{"formula": "tungsten ditelluride", "sg": "P-6m2, no. 187", "case": "mobile holes (h⁺)", "xc": "HSE06+SOC", "Seebeck coefficient at 900 K and a carrier concentration of 1e+18 cm⁻³ [uV/K]": 442, "Seebeck coefficient at 900 K and a carrier concentration of 1e+19 cm⁻³ [uV/K]": 396, "Seebeck coefficient at 900 K and a carrier concentration of 1e+20 cm⁻³ [uV/K]": 208, "Seebeck coefficient at 900 K and a carrier concentration of 1e+21 cm⁻³ [uV/K]": 75}
{"formula": "magnesium hydrogen selenite", "sg": "P2₁/c, no. 14", "case": "electron transport", "xc": "r2SCAN+SOC", "Seebeck coefficient at 900 K and a carrier concentration of 1e+18 cm⁻³ [uV/K]": -739, "Seebeck coefficient at 900 K and a carrier concentration of 1e+19 cm⁻³ [uV/K]": -541, "Seebeck coefficient at 900 K and a carrier concentration of 1e+20 cm⁻³ [uV/K]": -345, "Seebeck coefficient at 900 K and a carrier concentration of 1e+21 cm⁻³ [uV/K]": -163}
{"formula": "LiGaSi₂O₆ clinopyroxene", "sg": "C2/c, no. 15", "case": "electron transport", "xc": "HSE06+SOC", "Seebeck coefficient at 900 K and a carrier concentration of 1e+18 cm⁻³ [uV/K]": -534, "Seebeck coefficient at 900 K and a carrier concentration of 1e+19 cm⁻³ [uV/K]": -337, "Seebeck coefficient at 900 K and a carrier concentration of 1e+20 cm⁻³ [uV/K]": -156}
{"formula": "Ba₂TbSbO₆", "sg": "Fm-3m, no. 225", "case": "electron transport", "xc": "HSE", "Seebeck coefficient at 900 K and a carrier concentration of 1e+18 cm⁻³ [uV/K]": -528, "Seebeck coefficient at 900 K and a carrier concentration of 1e+19 cm⁻³ [uV/K]": -333, "Seebeck coefficient at 900 K and a carrier concentration of 1e+20 cm⁻³ [uV/K]": -168}